Simulation summary

Li₂IrCl₆ (lithium hexachloroiridate(IV)) (space group R3̄, No. 148)
functional: vdW-DF
remark: doubtful: it includes the strain energy of another functional's geometry
energy of formation: -1.3 eV/atom